According to HSE06-D3(BJ)//r2SCAN+rVV10, the reaction O-TiBr3* + H2O → O-TiBr2(OH)* + HBr (co-reactant's ligand exchange; following O-H* + TiBr4 → O-TiBr3* + HBr; the grafted Ti is bonded to one O of the surface) on SiO₂(101) (α-cristobalite, 4.9 single silanols/nm²) (lateral cell size 1.63 nm²) has a calculated energy gap of the unreacted thin slab including surface states of 4.44 eV, an E_HOMO − E_vac of the slab before the reaction step of -8.37 eV, a lowest unoccupied eigenvalue of the slab prior to the step (E_vac = 0) of -3.92 eV, a calculated band gap of the thin slab at the transition state (surface states included) of 3.35 eV, a calculated final-state band gap Eg of the thin slab (with surface states, without any gas-phase product) of 4.90 eV and an energy of the slab's highest occupied state with respect to vacuum after reaction and desorption of any gaseous byproduct of -8.45 eV.

At the HSE06-D3(BJ)//r2SCAN+rVV10 level, the etch step (*Ge)GeF3 + HF(g) + NH3(g) → *GeH + GeF4(g) + NH3(g) (HF breaking the last Ge-Ge back bond, with NH3 as the proton's relay; once the site has reacted with 2 HF) on H-terminated Ge(100)-(2×1) (one H per dimer atom) (1.28 nm² slab model) (remark: its k-points omit Γ, so the gap may be too wide) shows a calculated E_gap (thin slab, incl. surface states, before reaction) of 1.85 eV, an E_HOMO − E_vac of the slab before reaction of -5.67 eV and a vacuum-referenced lowest unoccupied eigenvalue of the slab prior to the step of -3.82 eV.

According to r2SCAN+rVV10, the etch step (*N)SiF3 + HF(g) → *NH + SiF4(g) (HF breaking the last Si-N back bond, with a neighbouring group of the surface as the proton's relay; once the site has reacted with 2 HF) on a-Si₃N₄ surface model with 4.3 NH₂ sites and 4.3 NH sites per nm² (initial d(Si-F) = 1.57, 1.58, 1.59 Å and d(Si-N) = 1.68 Å at the reacting Si, 1.68 Å bond broken, cell area 1.16 nm²) (remark: one patch of a glass that a learned potential made; one site of one small amorphous model; the reference surface relaxed to a lower form; the surface is metastable, as it has a lower form) has a calculated E_gap (thin slab, incl. surface states, before reaction) of 4.15 eV.

At the HSE06-D3(BJ)//r2SCAN+rVV10 level, the etch step (*Si)Si(OH)3 + H(g) → *Si• + SiH(OH)3(g) (H• breaking the last Si-Si back bond) on Si(111), with one H on each top Si atom (1.15 nm² cell) (remark: a state is metallic, and so sensitive to the k-mesh; its electronic state is in doubt; its k-points omit Γ, so the gap may be too wide) shows a calculated thin-slab band gap including surface states at the transition state of 0.02 eV.

At the HSE06-D3(BJ)//r2SCAN+rVV10 level, the reaction O-H* + O-Ga(OH)2* → (O)2Ga(OH)* + H2O (condensation; following O-H* + GaMe3 → O-GaMe2* + CH4 and then O-GaMe2* + H2O → O-GaMe(OH)* + CH4 and then O-GaMe(OH)* + H2O → O-Ga(OH)2* + CH4; the grafted Ga is bonded to one O and one OH of the surface) on hydroxylated α-Al₂O₃ (0001) with a bridging OH density of 15.3 nm⁻² (lateral cell size 1.37 nm²) shows a calculated energy gap of the unreacted thin slab including surface states of 5.60 eV, an E_HOMO − E_vac of the slab before the reaction step of -6.51 eV, a lowest unoccupied eigenvalue of the slab prior to the step (E_vac = 0) of -0.91 eV, a calculated band gap of the thin slab at the transition state (surface states included) of 5.95 eV, a calculated final-state band gap Eg of the thin slab (with surface states, without any gas-phase product) of 5.77 eV and an energy of the slab's highest occupied state with respect to vacuum after reaction and desorption of any gaseous byproduct of -6.81 eV.

According to HSE06-D3(BJ)//r2SCAN+rVV10, the etch step (*Ge)2(*GeH)Si(OH) + HBr(g) → (*Ge)2SiBr(OH) + *GeH2 (HBr breaking the Si-Ge dimer bond) on Si0.5Ge0.5(100), with OH on each dimer's Si and H on its Ge, on alternate sides of the row (at the Si that starts bonded to O at 1.66, Ge at 2.39, Ge at 2.39 and Ge at 2.46 Å, whose 2.46 Å bond breaks, 1.22 nm² cell) (remark: its k-points omit Γ, so the gap may be too wide; one random arrangement of the alloy) has a calculated E_gap (thin slab, incl. surface states, before reaction) of 1.89 eV, an E_HOMO − E_vac of the slab before reaction of -4.98 eV, a vacuum-referenced lowest unoccupied eigenvalue of the slab prior to the step of -3.10 eV, a calculated electronic gap of the thin product slab (surface states included, no gas-phase products present) of 1.92 eV, an E_HOMO − E_vac of the slab (after the step, any gaseous product desorbed) of -5.18 eV and a position of the slab's lowest empty electronic level after the step and loss of any gaseous product (vacuum level set to zero) of -3.26 eV.

According to r2SCAN+rVV10, the reaction AsH2* + H* → AsH* + H2(g) (elimination from an adsorbed fragment; the group's H leaves with the other site's H) at two bonded surface atoms (Ga-AsH2 and P-H) on otherwise clean GaP(110) surface (lateral cell size 1.25 nm²) (remark: its k-points omit Γ, so the gap may be too wide) has a calculated energy gap of the unreacted thin slab including surface states of 1.90 eV, a calculated band gap of the thin slab at the transition state (surface states included) of 1.38 eV and a calculated final-state band gap Eg of the thin slab (with surface states, without any gas-phase product) of 1.72 eV.